SiC (silicon carbide) (space group P-6m2, #187) / DFT-PBEsol (remark: doubtful: it includes the strain energy of another functional's geometry) / total energy with respect to the P63mc structure: 1236 meV atom⁻¹
zinc-blende ZnS (space group F-43m) / DFT-PBE / total energy with respect to the P63mc structure: 0.04 meV atom⁻¹